First-principles data

| Crystal | Symmetry | System | Method | Remark | Result | observed |
|---|---|---|---|---|---|---|
| Cu3Au-type TiZn3 (111) | - | thickness t = 8.9 Å | PBEsol | - | work function 4.14 eV | - |
| trigonal HfSn2S5Se | P3m1, #156 | Sb_{Se} center, 1 in every 4 substituted | MACE-MPA-0+D3(BJ) (machine-learned potential) | - | substitutional energy 1.37 eV | - |
| wurtzite AlN | - | - | SCAN | - | calculated direct band gap 4.688 eV | band gap = 6.2 eV (wurtzite, 300 K, direct) |
| orthorhombic GeSe2 | Fdd2, #43 | - | PBE | doubtful: it includes the strain energy of another functional's geometry | ΔHf -0.22 eV/atom | GeSe2 (phase not stated): formation enthalpy = -90 kJ/mol, or -0.311 eV/atom (298 K) |
| delta-TiN (001) | - | thickness t = 10.5 Å | PBE | - | work function 2.87 eV | TiN (Fm-3m): work function = 3.75 eV |
| tetragonal MoGeSi | I4mm, #107 | - | PET-OMat-S (machine-learned potential) | - | volume 14.4 Å^3/atom | - |
| α-LiGaO2 | - | - | SevenNet-0 (machine-learned potential) | - | ΔHf -2.00 eV/atom | - |
| AlGa2N3 | Imm2 | - | r²SCAN+D4+SOC | doubtful: it includes the strain energy of another functional's geometry | ΔHf -1.03 eV/atom | - |